First-principles data

At the DFT-r2SCAN level, InPd2Zn2 [P4/mbm] shows a formation energy from the elements of -0.43 eV atom⁻¹. According to r2SCAN+U+rVV10, TlNiCrCl6 [P312] has an absolute local spin moment on Ni including SOC of 1.67 μ_B and an absolute local spin moment on Cr including SOC of 2.74 μ_B. At the DFT-r2SCAN level, GaSn3Sr4 [Pmm2] shows a mean interband ε″ (800–2500 nm) of 8.5. According to r2SCAN+rVV10, CeKSe2 [R-3m] has an effective hole mass parallel to the ab plane of 31 m_e.